Calculated properties

## ScCuGa2 in Cmcm, Ag substituting for Cu, 1 in 8
PET-OMAD-S (machine-learned potential) results
substitution energy E_sub: 0.4 eV

## weberite-type Gd3TaO7 in #20, Se substitutional on O (site 3 of 5), 1 out of 28
GGA-PBEsol results
substitution energy E_sub: 5.1 eV

## HfTa2Nb2C5(100) surface in #12, 10.6 Å slab
HSE06 hybrid DFT results
remark: doubtful: it includes the strain energy of another functional's geometry
surface energy γ: 2.4 J m-2

## Ti7Rh in Immm, (100) surface, 4.6 Å film
HISS results
electronic DOS in a window of about ±0.2 eV centered on the Fermi energy: 0.672 states/eV per atom

## IrO2 in P42/mnm, (101) surface, 5.2 Å film
HSE06 hybrid DFT results
remark: doubtful: it includes the strain energy of another functional's geometry
surface energy γ: 1.9 J m-2

## SnPtTe3S in P1
rev-vdW-DF2 results
cell volume per atom: 27 Å³ per atom

## Y3Rh2NiIn3(10-10) surface in #189, 6.4 Å slab
DFT-LDA results
electron work function: 3.1 eV

## AgCu6 in #139, Au substitutional on Ag, 1 out of 5
r2SCAN meta-GGA results
a-axis length: 2.662 angstrom
length of lattice vector c: 24.38 angstrom
average distance from the dopant site to its 12 nearest neighbors: 2.711 angstrom
per-atom volume change ΔV/V_0: 0.139 %

## Ti6WO12 in R-3
r2SCAN meta-GGA results
formation energy per atom: -3.0 eV/atom

## La2Zn3Ga2 in #12
SevenNet-0 (machine-learned potential) results
Voigt–Reuss–Hill shear modulus: 16.25 GPa
Young's modulus (Voigt–Reuss–Hill average): 44.74 GPa
Voigt-Reuss-Hill Poisson ratio ν_VRH: 0.377
polycrystalline longitudinal sound velocity: 3.512 km/s
aggregate shear-wave velocity V_S: 1.561 km/s
elastic-constant Debye temperature T_D: 187.7 K

## Y2Ni2Sn(100) surface in #127, 7.3 Å slab
SevenNet-l3i5 (machine-learned potential) results
surface energy γ: 1.0 J m-2

## Sc4PdCu2Ga in #166
GAM results
electronic DOS in a window of about ±0.2 eV centered on the Fermi energy: 0.852 states/eV per atom

## Hf2O in Pnnm
vdW-DF-cx results
electronic DOS in a window of about ±0.2 eV centered on the Fermi energy: 0.314 states/eV per atom

## Heusler TaNi2Al(110) surface, 8.4 Å slab
HSEsol+SOC results
electron work function: 4.6 eV

## HgZn2S3(11-20) surface in #160, 7.8 Å slab
r2SCAN meta-GGA results
electron affinity (EA): 4.1 eV

## CoNi3Cu4 in #160
MACE-MPA-0 (machine-learned potential) results
remark: without LO-TO splitting
highest optical phonon frequency at Γ: 264 cm⁻¹

## Ta2Al3(100) surface in #43, 6.8 Å slab
HSE06 hybrid DFT results
remark: doubtful: it includes the strain energy of another functional's geometry
surface energy γ: 1.7 J m-2

## Co4Cu in I4/m
SevenNet-l3i5 (machine-learned potential) results
bulk modulus B_0: 209 GPa

## Ba2Ta2O7(110) surface in #12, 6.2 Å slab
r2SCAN meta-GGA results
ionisation energy: 6.2 eV

## IrRhAl4(010) surface in #12, 7.1 Å slab
r2SCAN+SOC results
electronic DOS in a window of about ±0.2 eV centered on the Fermi energy: 0.373 states/eV per atom

## Ba3AuAg3 in C2/m
GGA-PBEsol results
electronic DOS in a window of about ±0.4 eV centered on the Fermi energy: 0.607 states/eV per atom
Voigt–Reuss–Hill shear modulus: 13.38 GPa
Young's modulus (Voigt–Reuss–Hill average): 34.99 GPa
Voigt-Reuss-Hill Poisson ratio ν_VRH: 0.307
polycrystalline longitudinal sound velocity: 2.619 km/s
aggregate shear-wave velocity V_S: 1.381 km/s

## InSiTe3 in #162, Al substitutional on Te, 1 out of 18
EV93 results
theoretical gap between the highest occupied and lowest unoccupied levels: 0.000 eV

## ordered TaPtSe2.5Te1.5 in #156, neutral Li interstitial, supercell size: 36 atoms, reference: pure elements
r2SCAN meta-GGA results
remark: doubtful: it includes the strain energy of another functional's geometry
energy of formation: -1.2 eV

## SrIrBN(100) surface in #129, 13.1 Å slab
rMS-RPBEl results
electronic DOS in a window of about ±0.2 eV centered on the Fermi energy: 0.493 states/eV per atom

## Ta4FeRh in P4/mcc, (101) surface, 3.9 Å film
HSE06 hybrid DFT results
electronic DOS in a window of about ±0.2 eV centered on the Fermi energy: 0.568 states/eV per atom

## Ca3GeN3 in #148, neutral N-site vacancy, supercell size: 28 atoms, reference: pure elements
MACE-MPA-0 (machine-learned potential) results
energy of formation: 1.8 eV

## ordered PtS0.5Se1.5, nanosheet
HISS+SOC results
ionisation energy: 6.4 eV

## cotunnite HfO2 in Pnma, Na substituting for Hf, 1 in 8
HSEsol results
theoretical largest eigenvalue gap in the neighborhood of the Fermi level: 2.930 eV
theoretical gap between the highest occupied and lowest unoccupied levels: 1.474 eV
net magnetic moment of the simulation cell (spin only): 3 Bohr magnetons
maximum spin magnetic moment on a single atom: 0.795 Bohr magnetons
measured: undoped HfO2 (phase not stated): band gap = 5.5 eV (bulk)

## V7Co in Im-3m, Mo substituting for V (next to 8 V), 1 in 28
r2SCAN meta-GGA results
substitution energy E_sub: -0.3 eV

## 2H-tungsten telluride, neutral W-site vacancy, 24-atom supercell, Te-rich conditions
r2SCAN+rVV10 results
energy of formation: 2.4 eV

## ordered In0.25Al0.75P0.625As0.375 in #156, neutral P-site vacancy (site 3 of 5), 48-atom supercell
r2SCAN+rVV10 results
maximum spin magnetic moment on a single atom: 0.088 Bohr magnetons

## Mg3TaIr4 in P4/mmm
OFR2 results
electronic DOS in a window of about ±0.4 eV centered on the Fermi energy: 0.252 states/eV per atom